Calculated properties

formula; symmetry; system; theory; remark; electron band mass [m0]
Hg2Zn5Cd3S2Te8; P1; -; r²SCAN; -; 0.09
AlIn2B3P3Sb3; P31m; -; GGA-PBEsol; -; 0.27
Ga2AlN2P; Imm2; -; HISS; doubtful; 0.35
ordered GaTe0.5Se0.5; P6_3mc; isolated sheet, 3-layer-thick film; rev-vdW-DF2; -; 0.13
HfZr7N8O4; Imm2; -; MS-B86bl; doubtful; 0.34
Ga6Te2Se3S; Cm; -; rev-vdW-DF2; -; 0.19
SrCa5SeTe5; Cm; -; r²SCAN; doubtful; 0.37
SrPbHf2O6; Cm; -; LDA; -; 0.61
Li2TeCl6; P-31m; -; rVV10; -; 0.98
Cd2Zn2Hg2S5Te; P1; -; GGA-PBEsol; -; 0.08
Cu2I4BrCl; Pm; -; r²SCAN; doubtful; 1.75
CdAl4SbP3Se; Pm; -; EV93; -; 0.42
Rb2NaP; P6_3/mmc; -; PBEsol+D3; doubtful: the gap is so narrow that the bands may be inverted; 0.11
RbAlSe2; C2/c; -; r²SCAN; -; 0.28
Cs2Ag2TiTe4; P2; -; GGA-PBEsol; -; 0.73
BaSrNiF6; P3m1; -; LDA+U; doubtful; 4.59